Simulation summary

a free-standing (-101) film of 8 cation layers cut from monoclinic (P21/c) HfO2, with 3 HF taken up on each face per 35 Å² cell / one-shot HSE06 on r2SCAN+rVV10 orbitals and geometries (remark: not checked against measurements; sensitive to the arrangement of H) / IE shift vs. bare film (from bulk E_v, avg. of both faces): 0.97 eV
t-Hf0.5Zr0.5O2 (101) slab in vacuum (P42/nmc, 5 cation layers), indices defined for lattice constants 3.6, 3.6, 5.2 Å, hafnium and zirconium occupying alternate planes, double-sided adsorption with 1 H2O per side in a 45 Å² cell / one-shot HSE06 on r2SCAN+rVV10 orbitals and geometries (remark: not checked against measurements; sensitive to the arrangement of H) / IE shift vs. bare film (from bulk E_v, avg. of both faces): -0.41 eV